Simulation summary

ordered In0.5Al0.5S (C2/c, no. 15), hole carriers / HSE06 with spin–orbit coupling / Seebeck coefficient at 900 K (doping 1e+18 per cm³): 546 μV/K / Seebeck coefficient at 900 K (doping 1e+19 per cm³): 499 μV/K / Seebeck coefficient at 900 K (doping 1e+20 per cm³): 304 μV/K / Seebeck coefficient at 900 K (doping 1e+21 per cm³): 118 μV/K
GaInS3 (Cmc2_1, no. 36), conduction-band electrons / r2SCAN with spin–orbit coupling / Seebeck coefficient at 900 K (doping 1e+18 per cm³): -524 μV/K / Seebeck coefficient at 900 K (doping 1e+19 per cm³): -333 μV/K / Seebeck coefficient at 900 K (doping 1e+20 per cm³): -191 μV/K / Seebeck coefficient at 900 K (doping 1e+21 per cm³): -122 μV/K
GePdS3 (C2/m, no. 12), conduction-band electrons / HSE06 with spin–orbit coupling / Seebeck coefficient at 900 K (doping 1e+18 per cm³): -680 μV/K / Seebeck coefficient at 900 K (doping 1e+19 per cm³): -483 μV/K / Seebeck coefficient at 900 K (doping 1e+20 per cm³): -291 μV/K / Seebeck coefficient at 900 K (doping 1e+21 per cm³): -134 μV/K
GePdZr (Pnma, no. 62), hole carriers / HSE06 with spin–orbit coupling / Seebeck coefficient at 900 K (doping 1e+18 per cm³): -18 μV/K / Seebeck coefficient at 900 K (doping 1e+19 per cm³): -17 μV/K / Seebeck coefficient at 900 K (doping 1e+20 per cm³): -3 μV/K / Seebeck coefficient at 900 K (doping 1e+21 per cm³): 73 μV/K
S4SiSr2 (P2_1/m, no. 11), conduction-band electrons / r2SCAN with spin–orbit coupling / Seebeck coefficient at 900 K (doping 1e+18 per cm³): -643 μV/K / Seebeck coefficient at 900 K (doping 1e+19 per cm³): -446 μV/K / Seebeck coefficient at 900 K (doping 1e+20 per cm³): -253 μV/K / Seebeck coefficient at 900 K (doping 1e+21 per cm³): -100 μV/K
N2OSrW (P1, no. 1), hole carriers / HSE06 with spin–orbit coupling / Seebeck coefficient at 900 K (doping 1e+18 per cm³): 710 μV/K / Seebeck coefficient at 900 K (doping 1e+19 per cm³): 515 μV/K / Seebeck coefficient at 900 K (doping 1e+20 per cm³): 318 μV/K / Seebeck coefficient at 900 K (doping 1e+21 per cm³): 131 μV/K
BaClN3 (P2_1/m, no. 11), conduction-band electrons / HSE06 with spin–orbit coupling / Seebeck coefficient at 900 K (doping 1e+18 per cm³): -640 μV/K / Seebeck coefficient at 900 K (doping 1e+19 per cm³): -442 μV/K / Seebeck coefficient at 900 K (doping 1e+20 per cm³): -248 μV/K / Seebeck coefficient at 900 K (doping 1e+21 per cm³): -86 μV/K
AgC3N2H6S (P-1, no. 2), hole carriers / HSE06 with spin–orbit coupling / Seebeck coefficient at 900 K (doping 1e+18 per cm³): 808 μV/K / Seebeck coefficient at 900 K (doping 1e+19 per cm³): 610 μV/K / Seebeck coefficient at 900 K (doping 1e+20 per cm³): 411 μV/K / Seebeck coefficient at 900 K (doping 1e+21 per cm³): 212 μV/K
O4SrW (P4/nbm, no. 125), hole carriers / HSE06 with spin–orbit coupling / Seebeck coefficient at 900 K (doping 1e+18 per cm³): 874 μV/K / Seebeck coefficient at 900 K (doping 1e+19 per cm³): 676 μV/K / Seebeck coefficient at 900 K (doping 1e+20 per cm³): 477 μV/K / Seebeck coefficient at 900 K (doping 1e+21 per cm³): 277 μV/K
Ag2BaGeS4 (I-42m, no. 121), hole carriers / r2SCAN with spin–orbit coupling / Seebeck coefficient at 900 K (doping 1e+18 per cm³): 577 μV/K / Seebeck coefficient at 900 K (doping 1e+19 per cm³): 388 μV/K / Seebeck coefficient at 900 K (doping 1e+20 per cm³): 205 μV/K / Seebeck coefficient at 900 K (doping 1e+21 per cm³): 99 μV/K
AsCuGeS (R3m, no. 160), conduction-band electrons / HSE06 with spin–orbit coupling / Seebeck coefficient at 900 K (doping 1e+18 per cm³): -215 μV/K / Seebeck coefficient at 900 K (doping 1e+19 per cm³): -305 μV/K / Seebeck coefficient at 900 K (doping 1e+20 per cm³): -196 μV/K
PSbSr2Zn (P2_1/m, no. 11), hole carriers / r2SCAN with spin–orbit coupling (remark: The undoped crystal's own electrons and holes change the coefficient by 10 μV/K or more up to 10¹⁸ per cm³ at 900 K, and the second set's often at heavier doping and lower temperature too. Those values hang on the gap, and on giving electrons and holes the same relaxation time. r2SCAN usually makes a gap too narrow. HSE06 gives these bands a gap of 0.97 eV) / Seebeck coefficient at 900 K (doping 1e+18 per cm³): 286 μV/K / Seebeck coefficient at 900 K (doping 1e+19 per cm³): 310 μV/K / Seebeck coefficient at 900 K (doping 1e+20 per cm³): 146 μV/K